Calculated properties

PBEsol run on HfAlGe in Cmcm, +0.75% biaxial strain in the (001) plane finished: density of states within about 0.2 eV of the Fermi level = 0.425 states/eV per atom, energy relative to the unstrained cell = 0.801 meV/atom, mean in-plane stress, positive in tension = 1.150 GPa